Computed values

Sr2CrCO3F5 in P21/c, No. 14 by hybrid DFT (HSE06) => largest absolute integrated magnetization in any Cr atomic sphere 2.41 μ_B
VPuKCl6 in P-31c, No. 163 by hybrid DFT (HSE06) => largest absolute integrated magnetization in any Pu atomic sphere 4.72 μ_B, largest absolute integrated magnetization in any V atomic sphere 2.50 μ_B
NiSe2O5 in C2/c, No. 15 by hybrid DFT (HSE06) => largest absolute integrated magnetization in any Ni atomic sphere 1.74 μ_B
MnAmSbO6 in P-31c by hybrid DFT (HSE06) => largest absolute integrated magnetization in any Am atomic sphere 5.45 μ_B, largest absolute integrated magnetization in any Mn atomic sphere 2.69 μ_B